First-principles data

* 6H-silicon carbide: GFN1-xTB (tight binding) energy relative to the R3m structure -2.81 meV/atom